Calculated properties

formula; symmetry; case; functional; frequency ω at which the normalized cumulative κL of 100 nm grains reaches 50% [cm-1]; frequency ω at which the normalized cumulative κL of 100 nm grains reaches 90% [cm-1]
VSrO3; P2_1/m; evaluated at temperature T = 300 K; r2SCAN+U; 79; 369
PtK2C2; P-3m1; evaluated at temperature T = 600 K; r²SCAN; 68; 457
Ca5SeS4; C2/m; evaluated at temperature T = 600 K; r²SCAN; 101; 207
BaDy2PdO5; P4/mbm; at 600 K; r²SCAN; 77; 403
AlGaO3; Pna2_1; evaluated at temperature T = 600 K; r²SCAN; 82; 378
LiGeTaO5; P21/c; at 600 K; r²SCAN; 71; 250
Nd3CuSiS7; P63; at 600 K; r²SCAN; 45; 116
Bi4Cu3La3; I-43d; evaluated at temperature T = 600 K; r2SCAN+rVV10; 44; 92
SiAsSe; Pnna; evaluated at temperature T = 600 K; r2SCAN+rVV10; 50; 134
CoZnSr2O2Se2; P3m1; evaluated at temperature T = 600 K; r²SCAN; 72; 145
magnesium tungsten oxide; C2/c; evaluated at temperature T = 300 K; r2SCAN+rVV10; 73; 334
InCrSbO6; P42nm; at 600 K; r2SCAN+U; 97; 225
terbium niobate; C2/c; evaluated at temperature T = 600 K; r²SCAN; 83; 409
CaAu2F8; I422; at 600 K; r²SCAN; 41; 146
SnAlAgTe4; I-4; evaluated at temperature T = 600 K; r2SCAN+rVV10; 28; 52
IrMnBa2O6; Fm-3m; evaluated at temperature T = 300 K; r2SCAN+U; 75; 229
Al4Bi2BaO12; I4/m; evaluated at temperature T = 300 K; r²SCAN; 63; 266
NiFeTi2Sb2; R3m; evaluated at temperature T = 300 K; r²SCAN; 94; 159
WTeO6; R-3; at 600 K; r²SCAN; 105; 207
Ag2InGaSe4; I-4; at 300 K; r2SCAN+rVV10; 35; 90
vacancy-ordered double perovskite cesium hexachlorotechnetate; -; evaluated at temperature T = 300 K; r2SCAN+rVV10; 34; 70
α-cristobalite GeO2; P41212; at 600 K; r²SCAN; 73; 213
IrCuSr3O6; C2/c; evaluated at temperature T = 300 K; r²SCAN; 70; 176
Sn2FeCaO6; P4_2/nmc; evaluated at temperature T = 300 K; r2SCAN+U; 83; 318